Computed values

Compound & Space group & Functional & Magnetic moment [μ_B/atom] \\
\hline
rhombohedral Cl6 Co1 Na3 & R-3, #148 & r2SCAN+U & 0.0 \\
MoCoSi & Pnma & r2SCAN & 0.3 \\
CsFeSiO4 & P63 & r2SCAN+U & 0.0 \\
orthorhombic Ca1 O3 Th1 & Pnma, #62 & r2SCAN & 0.0 \\
rhombohedral Ca1 Ni1 O2 & R-3m, #166 & r2SCAN & 0.0 \\
triclinic Mo3 S4 Zn1 & P1, #1 & r2SCAN & 0.0 \\
tetragonal Ba1 Fe1 I1 Mg2 Te4 & I4/mcm, #140 & PBE & 0.0 \\
tetragonal H4 In1 Li1 & I-4, #82 & r2SCAN & 0.0 \\